{"compound": "Nb1 V3 W2", "space_group": "P3m1, no. 156", "method": "TPSS", "remark": "doubtful: it includes the strain energy of another functional's geometry", "energy of mixing from V2W and Nb2W in the P-3m1 structure [meV/atom]": 32.50}